First-principles data

With DFT-PBE, we obtain for ordered CdS$_{0.75}$Te$_{0.25}$ (Pmm2) a cell volume per atom of 28.4 Å3/atom.

With DFT-PBE, we obtain for ordered CdSe$_{0.25}$S$_{0.75}$ (Pm-3m) an enthalpy of formation of -0.48 eV/atom.